Simulation summary

LiNi2O4 [Imma, #74] by r2SCAN+U => valence-band effective DOS at 300 K 4.9e+19 cm^-3, valence-band separation E_v1 − E_v2 within the VBM spin channel 0.04 eV, energy offset to the valence-band maximum of the other spin channel 1.21 eV